Simulation summary

At the r2SCAN level, the (010) surface of TbNi4Si (space group Cmmm) (no spin) shows a surface energy of 2.01 J/m2.